Simulation summary

With PBEsol, we obtain for CaF2-type NiSi$_{2}$ an electronic density of states near the Fermi level (within about 0.2 eV) of 0.298 states/eV per atom and a mean magnitude of the group velocity on the Fermi surface of 6.649 10⁵ m/s. Calculations on ordered AlP$_{0.2}$As$_{0.8}$ [I$\bar{4}$, tetragonal] (-4.5% (001) biaxial strain) with GFN1-xTB (tight binding) yield a softest optical mode frequency at q = 0 (negative if unstable) of 84.01 cm-1. With LDA, we obtain for CdLaLiP$_{2}$ [Pmmm, orthorhombic] (at 10 GPa) an electronic density of states near the Fermi level (within about 0.2 eV) of 0.209 states/eV per atom. With HSE06@PBE, we obtain for TaAu$_{3}$S$_{2}$Te$_{2}$ [Cmm2, orthorhombic] (-1.6% (010) biaxial strain) a theoretical minimum direct band gap of 1.907 eV.